1. rhombohedral Ni2PtPd (#166): r2SCAN+rVV10 magnetization M 0.56 μB per atom